First-principles data

Formula & Space group & Case & measured & Method & Energy of formation [eV per atom] \\
\hline
Fe4N & R-3m & - & Fe4N (α): formation enthalpy -2.65 kcal/mol (298 K) & r²SCAN & 0.14 \\
VO2 & C2/c & - & VO2 (P21/c): formation enthalpy -713 kJ/mol (298 K) & r²SCAN+U & -2.37 \\
Sr2AlS3 & P21 & - & - & r²SCAN & -1.94 \\
CdIn2SnSb4 & I-42m & - & - & r²SCAN+rVV10 & -0.13 \\
FeB-type MnB & - & - & formation enthalpy -75.3 kJ/mol (orthorhombic, 298.15 K) & r²SCAN & -0.47 \\
Pd13S2 & P-1 & - & - & r²SCAN & -0.10 \\
InTa3N6 & P-31m & - & - & r²SCAN & -0.70 \\
La2MgTe4 & Fd-3m & - & - & r²SCAN+rVV10 & -1.53 \\
Ba2Al2Te5 & Cmc21 & - & - & r²SCAN & -1.22 \\
jacutingaite (HgPt2Se3) & - & - & - & r²SCAN & -0.43 \\
Ni2Al6O11 & P-1 & - & - & r²SCAN+U & -2.93 \\
SrTiTeO5 & P4/mmm & - & - & r²SCAN & -2.40 \\
Rb2CuFeCl6 & Fm-3m & - & - & r²SCAN+U+rVV10 & -1.51 \\
ZrO(NO3)2 & P21/c & - & - & r²SCAN+rVV10 & -1.23 \\
Mn2CoSi3 & P3 & - & - & r²SCAN & -0.36 \\
NiPd2O5 & C2/m & - & - & r²SCAN+U & -0.68 \\
MgMnVO3 & P3m1 & - & - & r²SCAN & -2.35 \\
ScNb2Pd & F-43m & - & - & r²SCAN & -0.10 \\
CaFeRuO4 & Pnma & - & - & r²SCAN+U & -1.94 \\
BiCoGeO5 & P21/c & NM calculation & - & r²SCAN+U+rVV10 & -1.45 \\
LaNi2Ag3Sb4 & Cm & no spin & - & r²SCAN+rVV10 & -0.30 \\
La3PdInS7 & P63 & - & - & r²SCAN & -1.64 \\
Zr3Co4Si4 & I4/mmm & - & - & r²SCAN & -0.77 \\
SrC3 & C2/m & - & - & r²SCAN+rVV10 & -0.14 \\